amorphous Ga0.7Ti0.3O1.65 on InGaAs2 | r²SCAN with hybrid band edges (remark: a learned potential made the glass; this method failed its lab check) | conduction band discontinuity (insulator minus the semiconductor) 1.625 eV | valence band discontinuity (barrier for holes from the semiconductor into the insulator) 3.078 eV
crystalline Ti3TaN4 on amorphous Al2O3 with 7 O/nm² between them | DFT (r2SCAN) (remark: a learned potential made the glass; this method failed its lab check) | gate electrode EWF 5.390 eV
Pt3Sn(111) on CdF2(111) (fluorite structure) | r²SCAN+rVV10 (remark: this method failed a lab check: a work of adhesion's change between two substrates) | work of separation W$_{sep}$ 0.70 J/m² | work of adhesion (capped at twice the metal surface energy) 0.70 J/m² | Young–Dupré contact angle 126 deg
YScO$_{3}$(001) [Pnma]/GaAs(110) [F-43m] junction | r²SCAN+rVV10 with HSE06 band edges | valence band discontinuity ΔE$_{v}$ (positive if higher in the film) -2.54 eV | conduction band discontinuity ΔE$_{c}$ (positive if higher in the film) 2.46 eV